## Ge3SiSn2 (P3m1, No. 156)
DFT-PBEsol results
Debye temperature ΘD from the average sound velocity: 291.5 K

## CaZnGa2Al (I-4m2)
BEEF-vdW results
E_form: -0.34 eV/atom

## Zr3S3Se2Te (P3m1)
HSE06+D3(BJ) results
density of states within about 0.2 eV of the Fermi energy: 0.150 states/eV per atom
G_Hill: 29.91 GPa
Young's modulus (Voigt–Reuss–Hill average): 72.75 GPa
elastic stiffness coefficient c11: 121.9 GPa
elastic stiffness coefficient c12: 23.40 GPa
elastic stiffness coefficient c13: 14.48 GPa

## AgAu2Ta3 (C2/m, No. 12)
HSEsol results
volume: 16.9 Å^3/atom

## NbWSSe3 (P3m1), at 8 GPa
GFN1-xTB (tight binding) results
density of states within about 0.2 eV of the Fermi energy: 0.791 states/eV per atom

## ordered Ta0.5Nb0.5Cr2C2N (Imm2, No. 44)
DFT-PBEsol results
density of states within about 0.4 eV of the Fermi energy: 0.361 states/eV per atom
G_Hill: 230.6 GPa
Young's modulus (Voigt–Reuss–Hill average): 565.8 GPa
ω_max(Γ) of the simulation cell: 699.1 cm⁻¹
mixing enthalpy with respect to Amm2 NbCr2C2N and Amm2 TaCr2C2N: 0.267 meV atom⁻¹
isotropic Poisson ratio (VRH): 0.227

## Br4Cl2RbScZn (C2, No. 5)
DFT-r2SCAN results
remark: doubtful
hole effective mass mh* harmonically averaged over directions: 3.359 m_e

## Ba3Cu2Mg2P4 (P-3m1, No. 164)
PET-MAD-S 1.6 (machine-learned potential) results
remark: without LO-TO splitting
maximum zone-center phonon frequency (no LO-TO splitting): 330 cm⁻¹